First-principles data

At the DFT-PBEsol level, TiWRuAl (F-43m) shows a lowest zone-center optical phonon frequency (negative if imaginary) of 48.10 1/cm.

At the DFT-PBEsol level, K4ZnAs2 (R-3m) shows an electron band mass of 0.24 m0.

At the PET-OMat-S (machine-learned potential) level, c-boron nitride (+3% (110) biaxial strain) shows a strain energy of 30.50 meV atom⁻¹ and an average in-plane stress (tensile positive) of 26.01 GPa.

According to PBEsol+D3, NaCl-type strontia (-1% (111) biaxial strain) has a direction-averaged hole mass mh (harmonic mean) of 0.790 m0, a strain energy of 2.009 meV atom⁻¹ and an average in-plane stress (tensile positive) of -1.978 GPa.